DFT results

r2SCAN + T-matrix and Boltzmann transport gives Mg_Ga in indium gallium zinc oxide (R3m, #160) (ordered model, charge -1, no free-carrier scattering, 1e20 defects/cm³, 300 K, relaxation-time approximation) (remark: this method missed its lab check on dopants that give free carriers; the defect's scattering is probably a little low; the real, disordered material conducts heat much less well) an upper cutoff frequency for 50% of the cumulative phonon thermal conductivity of 1.7 THz and a mean free path below which phonons carry 50% of the heat of 190 nm.
transition-state theory on optB88-vdW//r2SCAN+rVV10 predicts that C6H6 adsorbed on methylated amorphous SiO2 (a model of SiOCH), with 2.8 Si-CH3 and 1.4 OH per nm² (1.45 nm² cell, gas at 10 Pa) (remark: not checked against measurements; one patch of a glass that a learned potential made; the slab may have a lower form) has a log10 of the equilibrium fractional coverage by the intact molecule at 250 °C, ignoring reactions of -4.5.